First-principles data

We ran r2SCAN+rVV10 on Ta_Hf in rhombohedral Hf1 S6 Zr2 (space group R-3, No. 148) (site fraction 1/4) and found that its calculated widest gap near the Fermi level is 1.013 eV and its calculated gap between filled and empty levels is 0.000 eV.
When triclinic As2 Bi1 Cd2 O10 Sb1 (space group P1, No. 1) is calculated with hybrid DFT (HSE06), the onset of strong absorption (10 per μm) is 4.949 eV, the reflectance at 589 nm is 11.28 %, the refractive index at 589 nm is 2.012, the extinction coefficient at 589 nm is 0.000, the refractive index at 193 nm is 2.242 and the extinction coefficient at 193 nm is 0.921.
When Se_Ag in orthorhombic AgCNS (site fraction 1/8) is calculated with DFT (r2SCAN) (remark: doubtful: the result may have an error that comes from the set-up or the analysis), the largest spin moment on one atom is 0.168 μB.
We ran hybrid DFT (HSE06) on TbZrSb (space group I4/mmm) and found that its net magnetic moment is 2.25 μB/atom.
We ran SevenNet-0 (machine-learned potential) on the (100) surface of MgHg2Se3 (space group Imm2) (10.8 Å film) and found that its surface energy is 0.23 J/m2.
When neutral In_S (site 4 of 4) in trigonal In1 Nb6 S8 (space group P3, No. 143) (30-site supercell) is calculated with r2SCAN+SOC, the density of states within about 0.4 eV of the Fermi level is 0.338 states/eV per atom.
We ran DFT (PBEsol) on a (11-20)-oriented rhombohedral Bi1 I1 Sr2 surface (space group R-3m, No. 166) (thickness t = 9.7 Å) and found that its ionization energy is 3.68 eV.
We ran DFT (r2SCAN) on UPb2TeO8 (space group P21/c) and found that its calculated band gap is 2.04 eV.
We ran TASK on the (11-20) surface of LiSrP (space group P-6m2) (10.6 Å film) and found that its electron affinity is 0.86 eV.
When a (110)-oriented orthorhombic Pu1 Sb2 surface (space group Cmce, No. 64) (thickness t = 8.6 Å) is calculated with rVV10, the density of states within about 0.4 eV of the Fermi level is 1.958 states/eV per atom, the spin polarisation near the Fermi level is 83.19 % and the largest spin moment on one atom is 5.046 μB.
When a (010)-oriented orthorhombic F5 Rb2 Ti1 surface (space group Immm, No. 71) (thickness t = 12.6 Å) is calculated with hybrid DFT (HSE06), the largest spin moment on one atom is 0.785 μB.
We ran WC on SnPtO4 (space group Cmmm) (remark: doubtful: the gap is so narrow that the bands may be crossed or inverted) and found that its calculated band gap is 0.02 eV.
We ran DFT (PBEsol) on Zn substituting for Cu in K2CuNbS4 (space group Fddd) (1 in 4) and found that its net spin moment of the cell is 0.998 μB and its largest spin moment on one atom is 0.207 μB.
When Ga_Sn (next to 2 Ge and 2 Si) in triclinic ordered Sn0.125Ge0.3125Si0.5625 (space group P1, No. 1) (site fraction 1/4) is calculated with DFT (r2SCAN), the lattice constant a is 3.936 Å, the lattice constant b is 8.942 Å, the lattice constant c is 10.53 Å, the mean distance from the doped site to its 4 nearest neighbours is 2.420 Å and the change in volume per atom is -1.540 %.
When rhombohedral Co2 Ir3 (space group R-3m, No. 166) is calculated with DFT (PBEsol), the transverse speed of sound in a polycrystal is 3.284 km/s and the elastic Debye temperature is 464.0 K.
We ran HISS on a (11-20)-oriented trigonal Hg1 Se1 Te1 Zn1 surface (space group P3m1, No. 156) (thickness t = 10.7 Å) and found that its calculated band gap is 1.72 eV.
When Hf7C2N5 (space group I4/mmm) is calculated with DFT (PBEsol), the density of states within about 0.4 eV of the Fermi level is 0.247 states/eV per atom.
When Au substituting for Ga in alpha-Ga2O3 (space group R-3c) (25% Au) is calculated with DFT (r2SCAN), the calculated widest gap near the Fermi level is 0.689 eV and the calculated gap between filled and empty levels is 0.689 eV. When undoped Ga2O3 (α, corundum, R-3c) is measured, the band gap is 5.1 eV.
When a (110)-oriented tetragonal Rh1 Ru4 Sc5 surface (space group P4/mmm, No. 123) (thickness t = 9.0 Å) is calculated with r2SCAN+SOC, the calculated band gap is 0.00 eV.
When rhombohedral Al2 Ba2 Pt1 (space group R-3m, No. 166) is calculated with hybrid DFT (HSE06), the density of states within about 0.2 eV of the Fermi level is 0.940 states/eV per atom.
We ran DFT (PBEsol) on a (110)-oriented tetragonal Al1 Ru3 Ti2 surface (space group P4/mmm, No. 123) (thickness t = 8.6 Å) and found that its density of states within about 0.2 eV of the Fermi level is 0.728 states/eV per atom.
We ran PBEsol+D3(BJ) on a (010)-oriented monoclinic Cd1 Cu2 Ge1 S1 Se3 surface (space group Cm, No. 8) (thickness t = 16.0 Å) and found that its calculated smallest direct gap is 0.459 eV.
When neutral Va_Sr in trigonal Ag2 Ba1 Sr1 Zn2 (space group P-3m1, No. 164) (24-site supercell) is calculated with DFT (r2SCAN), the mean outward shift of the defect site's first shell of neighbours is -0.022 Å and the largest shift of a host atom is 0.064 Å.
We ran hybrid DFT (HSE06) on a (100)-oriented tetragonal As4 Cd2 Ge1 Sn1 surface (space group I-42m, No. 121) (thickness t = 8.8 Å) and found that its electron affinity is 4.78 eV.
We ran DFT-LDA on the (110) surface of NaAuC2 (space group P4/mmm) (5.3 Å film) and found that its surface energy is 0.25 J/m2.
We ran vdW-DF-cx on the (010) surface of Hf3Pt2PdZnIn2 (space group Amm2) (19.3 Å film) (remark: doubtful: it includes the strain energy of another functional's geometry) and found that its surface energy is 2.04 J/m2.
We ran DFT-LDA on a neutral Y vacancy (site 2 of 3) in Mg4Y5Ag (space group P4/mmm) (40-atom cell, from the pure elements) (remark: doubtful: it includes the strain energy of another functional's geometry) and found that its formation energy is 1.71 eV.
We ran DFT (r2SCAN) on a (111)-oriented cubic C1 Mg2 surface (space group Fm-3m, No. 225) (thickness t = 15.7 Å) and found that its electron affinity is 1.92 eV.
When Sr2CoCuP2 (space group P-6m2) is calculated with DFT (PBEsol) (remark: doubtful), the largest spin moment on one atom is 0.140 μB.
We ran r2SCAN+rVV10 on neutral Cl_Tc in orthorhombic Cl2 F2 Tc1 (space group Cmmm, No. 65) (30-site supercell) and found that its density of states within about 0.4 eV of the Fermi level is 0.818 states/eV per atom.
We ran HSE12s on the (100) surface of U2W (space group I4/mmm) (6.8 Å film) and found that its density of states within about 0.2 eV of the Fermi level is 1.410 states/eV per atom.
When a sheet of GaSe2 (space group P-1) (1 layer) is calculated with r2SCAN+D3(BJ), the cleavage energy is 0.29 J/m2.